{"formula": "BiDy5Pd2", "sg": "I4/mcm, #140", "xc": "PBE", "formation enthalpy [eV atom⁻¹]": -0.7}
{"formula": "Ge6Nb7Re3Ru2", "sg": "P1, #1", "xc": "r²SCAN", "formation enthalpy [eV atom⁻¹]": -0.4}